r2SCAN+rVV10 run on InSiPS (No. 31) finished: heat of formation = -0.34 eV/atom
HSE06+D3 run on bismuth gallium telluride BiGaTe2 (No. 166) finished: heat of formation = -0.23 eV/atom
r2SCAN+rVV10 run on lithium indium antimonide LiInSb4 (No. 22) finished: heat of formation = -0.19 eV/atom
DFT-PBEsol run on Sc2ZnB6 (P6/mmm) finished: heat of formation = -0.51 eV/atom